Computed values

| Crystal | System | Functional | Remark | Calculated energy gap between the highest occupied and lowest unoccupied bands of the doped cell on the k-point mesh [eV] |
|---|---|---|---|---|
| heavily gallium-doped ZnSe (F-43m, 1.4×10²¹ dopant atoms/cm³ on 6.25% of the zinc sites) | periodic array of neutral dopants, at the undoped r2SCAN lattice, no spin-orbit coupling | r2SCAN | not checked against measurements; a negative gap means that bands overlap; its carriers are neither clearly free nor bound | -0.535 |
| 3C-SiC (F-43m) with Be on 3.12% of the C sites (1.5×10²¹ cm⁻³) | periodic array of neutral dopants, at the undoped r2SCAN lattice, site symmetry -42m, no spin-orbit coupling | HSE06 on r2SCAN geometries | not checked against measurements; another form is close in energy, and other methods may prefer it | 0.550 |
| MgZnO2:W (space group Pmc2₁) with W substituting 6.25% of Mg, [W_Mg] = 1.3×10²¹ cm⁻³ | ordered alloy, periodic array of neutral dopants, at the undoped r2SCAN lattice, site symmetry m, no spin-orbit coupling | HSE06 on r2SCAN geometries | not checked against measurements; another form is close in energy, and other methods may prefer it | 0.944 |
| GaAlAs2 (P-4m2) doped with oxygen to 6.8×10²⁰ cm⁻³ (3.12% of the arsenic sites) | ordered alloy, periodic array of neutral dopants, at the undoped r2SCAN lattice, site symmetry m, no spin-orbit coupling | LAK on r2SCAN geometries | not checked against measurements; another form is close in energy, and other methods may prefer it; other states lie between the host-like edges | 0.333 |
| AlAs (F-43m) with C on 6.25% of the Al sites (1.4×10²¹ cm⁻³) | periodic array of neutral dopants, at the undoped r2SCAN lattice, no spin-orbit coupling | HSE06 on r2SCAN geometries | not checked against measurements; a negative gap means that bands overlap | -0.001 |